| Crystal | Theory | Remark | Result |
|---|---|---|---|
| oxidative addition Ni(PF3)3(g) + CH3CH2I(g) → Ni(C2H5)I(PF3)3(g) | r2SCAN-D4//ωB97X-D3(BJ) | the same calculation in ωB97M-V missed its lab check on activation energies; backside and radical paths weren't searched | activation enthalpy at 298 K (from separated reactants, singlet path) 23.1 kJ/mol |
| gas-phase protolysis Ir(CH2CHCHCH2)Cp + CH3OH → Ir(CH2CHCHCH2)(CH3O) + CpH | r2SCAN-D4//ωB97X-D3(BJ) | the same calculation in ωB97M-V missed its lab check on activation energies; the saddle lies below the separated products | activation enthalpy at 298 K (from separated reactants, singlet path) 105.6 kJ/mol |
| protolysis reaction Al(CH3)2Cl(g) + CH3C(O)OH(g) → Al(CH3C(O)O)(CH3)2(g) + HCl(g) | PBE0-D3(BJ)//ωB97X-D3(BJ) | the same calculation in ωB97M-V missed its lab check on activation energies | activation enthalpy at 298 K (from separated reactants, singlet path) -21.5 kJ/mol |
| gas-phase oxidative addition Ir(EtCp)(CO) + SiH4 → IrH(EtCp)(SiH3)(CO) | r2SCAN-D4//ωB97X-D3(BJ) | the same calculation in ωB97M-V missed its lab check on activation energies; strong spin-orbit coupling is left out | activation enthalpy at 298 K (from separated reactants, triplet path) -2.5 kJ/mol |